G0W0 with spin-orbit coupling gives Na2HfTe3 (space group C2/c) a calculated band gap of 1.72 eV.
DFT-r2SCAN gives GdB2 (space group P6/mmm) a volume of 12.4 Å³ per atom.
DFT-r2SCAN predicts that MnTi6C3O6 (space group P-31m) (remark: the magnetic order is undecided) has a largest atomic moment of 4.21 μB, a magnetisation of 0.00 T, a size of the spin polarisation at Fermi level of 0.00 % and a lead of parallel spins over the best other order of -2 meV per magnetic atom.
r2SCAN+rVV10 gives AsS3 (space group P4_132) an energy of formation of -0.01 eV per atom.
DFT-r2SCAN gives Pb3Sc4O12 (space group P-1) a density of 6.96 g/cm³ and an energy above competing phases of 23 meV/atom.
DFT-r2SCAN gives CuGe2N3 (space group Cmc2_1) an energy of formation of -0.02 eV per atom.
r2SCAN+rVV10 predicts that ordered Ga0.25Al0.75Te (space group P3m1) has an energy of formation of -0.44 eV per atom.
DFT-HSE06 predicts that BaSr2Mg6N6 (space group P-31m) has a calculated band gap of 2.64 eV.